crystal; space group; case; measured; functional; result
tantalum trisulfide (TaS3); P21/m, monoclinic; no spin; TaS3 (orthorhombic, C2221): band gap 0.11 eV (charge-density-wave (Peierls) gap 2Δ, below the Peierls transition, magnetic susceptibility vs temperature); r²SCAN+rVV10; calculated minimum direct band gap 0.39 eV
InSb3Te6; P21/m, monoclinic; -; -; HSE06+D3; "calculated minimum direct band gap 0.52 eV; bandgap calculated with spin–orbit coupling (SOC) 0.20 eV; density 6.58 g/cm3; energy relative to competing phases 90 meV per atom"